Simulation summary

Formula & Symmetry & Functional & Formation energy per atom [eV/atom] \\
\hline
BaAuSn & Pnma & DFT (PBEsol) & -0.7 \\